Ti3Mn2Fe (P4/mmm, no. 123), biaxially strained by +1.5% in the (001) plane / PBEsol+SOC / DOS near EF (about ±0.2 eV) 0.831 states/eV per atom / largest atomic spin magnetic moment 0.789 Bohr magnetons / largest magnitude of the atomic orbital moment μL 0.011 Bohr magnetons
VPd3Cu2 (P4/mmm, no. 123) / DFT-PBEsol / DOS near EF (about ±0.2 eV) 0.793 states/eV per atom / shear modulus (VRH average) 72.02 GPa / modulus of elasticity (Hill average) 192.4 GPa / C11 292.4 GPa / C12 128.5 GPa / C13 170.6 GPa
Ga2Al2N3As (P3m1, no. 156), +3% equibiaxial strain in (0001), other strain components zero / LAK / DOS near EF (about ±0.2 eV) 0.075 states/eV per atom
SnGe4C (I-4m2, no. 119), under 1 GPa / r²SCAN+rVV10 / DOS near EF (about ±0.2 eV) 0.173 states/eV per atom
WTi3C4 (I4/mmm, no. 139) / rev-vdW-DF2 / DOS near EF (about ±0.2 eV) 0.299 states/eV per atom
Nb8In (Fmmm, no. 69) / DFT-HSE06 / DOS near EF (about ±0.2 eV) 0.754 states/eV per atom
AuAg2Zn (I4/mmm, no. 139), cell parameters taken from AuCu2Zn / DFT-r2SCAN / DOS near EF (about ±0.2 eV) 0.234 states/eV per atom / avg. Fermi velocity vF 14.01 10⁵ m/s / orientationally averaged unscreened plasma frequency 9.548 eV / basal-plane Drude plasma energy ħω_p 9.408 eV / c-axis unscreened plasma energy 9.822 eV / mean ρ0 × λ over crystal directions 7.710 10⁻¹⁶ Ω m²
WRuCoNi (Pmmm, no. 47), biaxially strained by +3% in the (001) plane / DFT-HSE06 / DOS near EF (about ±0.2 eV) 0.439 states/eV per atom / spin polarization around the Fermi energy 19.69 % / largest atomic spin magnetic moment 2.024 Bohr magnetons / E_strained − E_unstrained 22.11 meV/atom / half-trace of the in-plane stress tensor (compression negative) 9.001 GPa